Task: estimate the an optimally tuned hybrid (PBE-based, with a spin-orbit correction) result for Ag2GeO3 [No. 19].
Answer: computed optimally tuned hybrid-functional separation between the lowest direct gap and the fundamental gap 0.00 eV

Q: What does an optimally tuned hybrid (PBE-based, with a spin-orbit correction) give for GeSeS [No. 14]?
A: The computed optimally tuned hybrid-functional separation between the lowest direct gap and the fundamental gap is 0.36 eV.

Task: estimate the an optimally tuned hybrid (PBE-based, with a spin-orbit correction) result for BaTe2O6 [No. 63].
Answer: computed optimally tuned hybrid-functional separation between the lowest direct gap and the fundamental gap 0.68 eV

Task: estimate the an optimally tuned hybrid (PBE-based, with a spin-orbit correction) result for KSn3As3 [No. 62].
Answer: computed optimally tuned hybrid-functional separation between the lowest direct gap and the fundamental gap 0.23 eV